With transition-state theory on HSE06-D3(BJ)//r2SCAN+rVV10, we obtain for the reaction BH2* → BH* + H* (decomposition of an adsorbed fragment; the group's H moves to a surface Si atom that is three or more bonds from its site, and its B atom bonds to a surface Si atom that is two bonds from its site) at neighbouring atoms of two dimers in one row (Si-BH2 and Si-H) on otherwise uncovered silicon (001) surface with 2×1 periodicity (2.36 nm² cell) (remark: r2SCAN+rVV10 missed its lab check on barriers; a state with two lone dangling bonds may have a lower, spin-polarized form; the reference surface isn't in its lowest form; the surface rearranged as it relaxed) a log₁₀ of the first-order rate constant for barrier crossing at 400 °C, in s⁻¹ of 2.8, a log₁₀ of the first-order rate constant for barrier crossing at 600 °C, in s⁻¹ of 5.2, a log₁₀ of the first-order rate constant for barrier crossing at 800 °C, in s⁻¹ of 6.7 and a log₁₀ of the first-order rate constant for barrier crossing at 1000 °C, in s⁻¹ of 7.7.

With transition-state theory on ωB97M-V//r2SCAN+rVV10, we obtain for the ligand transfer F* + Si(CH3)4 → CH3* + SiF(CH3)3, which hands CH3 to a top Si atom (originally bonded to 3 O and 1 F) on amorphous SiO2 with 4.1 F per nm² (1.45 nm² cell) (remark: r2SCAN+rVV10 missed its lab check on barriers; one patch of a glass that a learned potential made) a log10 of the kinetic constant in s⁻¹ for the adsorbed molecule passing over the barrier at 150 °C of -18.7, a log10 of the kinetic constant in s⁻¹ for the adsorbed molecule passing over the barrier at 250 °C of -12.8 and a log10 of the kinetic constant in s⁻¹ for the adsorbed molecule passing over the barrier at 350 °C of -8.8.

Calculations on the reaction Cl* + H* → HCl(g) (recombinative desorption) at the two atoms of one dimer (Ge-Cl and Ge-H) on Si0.5Ge0.5(001) 2×1 surface with spectator H adatoms away from the reaction site, its in-plane lattice fixed to that of Si (−2.0% strain) (2.36 nm² cell) with transition-state theory on RPBE//r2SCAN+rVV10 (remark: r2SCAN+rVV10 missed its lab check on barriers; one random arrangement of the alloy; the products lie above the transition state) yield a log₁₀ of the first-order rate constant for barrier crossing at 400 °C, in s⁻¹ of 1.9, a log₁₀ of the first-order rate constant for barrier crossing at 600 °C, in s⁻¹ of 4.5, a log₁₀ of the first-order rate constant for barrier crossing at 800 °C, in s⁻¹ of 6.1 and a log₁₀ of the first-order rate constant for barrier crossing at 1000 °C, in s⁻¹ of 7.3.